[mBJ] Lu₃InAl₄O₁₂ in R3, #146: mean electron effective mass = 0.57 m_e
[DFT (PBE)] InGa₂Al₂As₅ in Cm, #8: mean electron effective mass = 0.04 m_e